Calculated properties

* tetragonal AgAuF4(100) covered by hexagonal MoN(10-10): r2SCAN+rVV10 shortest interatomic distance across the interface 1.98 Å, interface dipole barrier -2.13 eV
* P-421m AgYTe2(101) on Fm-3m PbS(111): r2SCAN+rVV10 work of separation per unit area 0.37 J/m^2, shortest interatomic distance across the interface 3.32 Å, interface dipole barrier 0.56 eV
* arsenene on PtO2: r2SCAN+rVV10 with HSE06 band edges band offset CBM(arsenene) − CBM(PtO2) 0.964 eV
* AgMg(110) bonded to IrO2(100): r2SCAN+rVV10 vertical distance across the interface 1.04 Å